DFT results

formula & symmetry & case & method & result \\
\hline
CN$_{2}$Ti$_{2}$Zr(11-20) & P3m1 & film thickness 4.6 Å & PBEsol & density of states within about 0.2 eV of the Fermi level 0.363 states/eV per atom \\
ordered Sn$_{0.5}$Ge$_{0.5}$O$_{2}$(010) & Cmmm & film thickness 13.1 Å & PBEsol & computed band gap 0.97 eV \\